DFT results

Formula  System  Theory  Remark  Minimum removal energy over the sites sampled, any ligands coming from the surface [eV]
initially bare Cu2O(111), after adsorbing 9.7 HBr per nm²  removal of one surface atom as CuBr(g), 1.24 nm² cell  RPBE//r2SCAN+rVV10  not checked against measurements; a rebuilt layer, which a real surface needn't reach; an upper bound  1.49
4H-SiC(11-20) with 0.9 HBr nm⁻² adsorbed on the initially clean surface  removal of one surface atom as SiBr(g), 1.07 nm² slab cell  RPBE//r2SCAN+rVV10  not checked against measurements; an upper bound  7.16
AlN(10-10) surface carrying 8.6 adsorbed fluorine atoms per nm², with no adsorbates beforehand  removal of one surface atom as AlF3(g), 0.93 nm² slab cell  HSE06//r2SCAN+rVV10  not checked against measurements; a rebuilt layer, which a real surface needn't reach; an upper bound  4.95
Ge(100)-(2×1), with one H on each dimer atom, after replacing 1.6 H per nm² by Br  removal of one surface atom as GeBr(g), 1.28 nm² cell  HSE06//r2SCAN+rVV10  not checked against measurements; an upper bound  4.91
F adsorbed on clean Rh(100), coverage 3.5 nm⁻²  removal of one surface atom as RhF3(g), 1.15 nm² slab cell  RPBE//r2SCAN+rVV10  not checked against measurements; an upper bound  4.03
pristine hexagonal-phase La2O3(0001) slab after HBr adsorption at 7.5 per nm²  removal of one surface atom as LaBr3(g), 1.20 nm² slab cell  HSE06//r2SCAN+rVV10  not checked against measurements; a rebuilt layer, which a real surface needn't reach; an upper bound  5.48
initially bare (10-10) surface of wurtzite ZnO, with 1.5 nm⁻² O each replaced by 2 Br  removal of one surface atom as ZnBr2(g), 1.34 nm² slab cell  RPBE//r2SCAN+rVV10  not checked against measurements; a rebuilt layer, which a real surface needn't reach; an upper bound  1.49
S adsorbed on clean Mo(211), coverage 8.3 nm⁻²  removal of one surface atom as Mo(g), 0.97 nm² slab cell  r2SCAN+rVV10  not checked against measurements; a rebuilt layer, which a real surface needn't reach; an upper bound; r2SCAN+rVV10's magnetism here may be an artefact  6.51
initially bare Au(100), after adsorbing 17.8 H per nm²  removal of one surface atom as AuH(g), 1.34 nm² cell  RPBE//r2SCAN+rVV10  not checked against measurements; a rebuilt layer, which a real surface needn't reach; an upper bound  1.39
initially bare monoclinic HfO2(-111), after adsorbing 5.3 HBr per nm²  removal of one surface atom as HfBr4(g), 1.31 nm² cell  r2SCAN+rVV10  not checked against measurements; a rebuilt layer, which a real surface needn't reach; an upper bound  6.71
previously adsorbate-free (110) face of GaAs loaded with 6.7 HBr per square nanometer  removal of one surface atom as GaBr3(g), 1.35 nm² slab cell  rev-vdW-DF2//r2SCAN+rVV10  not checked against measurements; a rebuilt layer, which a real surface needn't reach; an upper bound  2.09
diamond(111), with one H on each top C atom, after adsorbing 18.3 O per nm²  removal of one surface atom as CO2(g), 0.88 nm² slab cell  RPBE//r2SCAN+rVV10  not checked against measurements; an upper bound  0.45
initially bare ZrN(100), after adsorbing 9.5 Br per nm²  removal of one surface atom as ZrBr(g), 0.84 nm² cell  r2SCAN+rVV10  not checked against measurements; an upper bound  7.40
initially clean Si(111)-(2×2) adatom–rest-atom surface after adsorption of 5.2 Cl atoms per nm²  removal of one surface atom as SiCl2(g), 1.53 nm² slab cell  rev-vdW-DF2//r2SCAN+rVV10  not checked against measurements; a rebuilt layer, which a real surface needn't reach; an upper bound  3.17
initially adsorbate-free monoclinic WO3(001) after uptake of 1.8 HCl per nm²  removal of one surface atom as WO2Cl2(g), 1.08 nm² slab cell  r2SCAN+rVV10  not checked against measurements; an upper bound  4.45